First-principles data

Q: What does PBEsol + Boltzmann transport give for TiN-capped PtSi(010) in the MnP structure, thin cap generated by melt-quench (43 atoms/nm² layer, averaged over 2 samples, 134 Å² surface cell) (remark: the same calculation in r2SCAN missed its lab check on pure metals; a learned potential made the layer; so thin a layer can crystallize, which makes the result depend on the cell)?
A: The degree of diffuse electron scattering, 1 - p (0 when purely specular) is 0.771, the excess resistivity × film thickness per surface, thick-film limit, mean over current directions is 23.07 μΩ cm nm, the Δρ·d per surface, thick-film limit, I ∥ [100] is 23.07 μΩ cm nm and the Δρ·d per surface, thick-film limit, I ∥ [001] is 23.11 μΩ cm nm.